When V3PtS7Te (R3m) is calculated with GGA-PBEsol, the E_form is -0.68 eV per atom. We ran HSE06 on MnCr2TaO8 (Cmmm) (remark: not the ground state; doubtful: it includes the strain energy of another functional's geometry) and found that its E_form is -2.18 eV per atom.